{"compound": "L12 Pd3Sn", "space_group": "Pm-3m", "system": "+1% uniaxial strain along [111], other dimensions held", "method": "MACE-MPA-0+D3(BJ) (machine-learned potential)", "remark": "without LO-TO splitting", "maximum zone-center phonon frequency (no LO-TO splitting) [1/cm]": 207}
{"compound": "rhombohedral TiMo3", "space_group": "R-3m, no. 166", "method": "DFT (PBEsol)", "remark": "without LO-TO splitting", "maximum zone-center phonon frequency (no LO-TO splitting) [1/cm]": 281}
{"compound": "tetragonal TaNbN", "space_group": "P4/nmm, no. 129", "method": "DFT (PBEsol)", "remark": "without LO-TO splitting", "maximum zone-center phonon frequency (no LO-TO splitting) [1/cm]": 586}
{"compound": "K2TaNbO6", "space_group": "Pm", "system": "-2.25% biaxial strain in the (001) plane", "method": "PET-MAD-S 1.6 (machine-learned potential)", "remark": "without LO-TO splitting", "maximum zone-center phonon frequency (no LO-TO splitting) [1/cm]": 813}